Calculated properties

uncovered TiN(100) vs. amorphous Si3N4 functionalized with NH2 at 4.3/nm² and NH at 4.3/nm², initial uptake of (2,4-dimethylpentadienyl)(ethylcyclopentadienyl)ruthenium after the inhibitor ethanol (100 Pa; a full layer wherever it stays), precursor supplied at 10 Pa by transition-state theory on r2SCAN+rVV10 (no better than guessing on published processes) (remark: this method missed its lab check on sticking probabilities; first steps on ideal surfaces, not a film's selectivity; one patch of a glass that a learned potential made; the limits are for a further step that takes 1 s or no time; the slab has a lower form; this approach missed its lab check on selectivity; uptake on Si3N4 is rough; uptake on TiN(100) is rough) → log₁₀ of uptake rate on TiN(100) over Si3N4 (lower limit, 150 °C) -64.5, upper estimate of the log10 relative uptake rate, TiN (100) versus Si3N4, at 150 °C -56.8
Lu6Ni2Sn [Immm], r2SCAN structure, axes a < b < c by r2SCAN + Boltzmann transport with a constant mean free path (remark: this method missed its lab check; the bands' parts of the mean Hall coefficient nearly cancel, so unequal scattering could change even its sign) → Hall carrier density at 295 K from the absolute value of the average Hall coefficient 4.11 ×10²² cm⁻³, Hall mobility μH at 295 K per nanometer of mean free path 0.357 cm² V⁻¹ s⁻¹
Si dangling bond with three Si back-bonds in the near-interface region of Si(001) covered by HfO2, distance from interface 1 0.6 Å, within Si, upper (001) face adjoining HfO2 by r²SCAN (remark: one site in one model; a nearby site is lower; a lower state of another sort isn't counted; the same calculation in HSE06 failed its lab check) → effective electron correlation energy, U_eff, of the defect in charge state 0 0.82 eV
LaIr4B4 [P42/n], r2SCAN structure by LAK → average carrier speed at the Fermi level 3.76 ×10⁵ m/s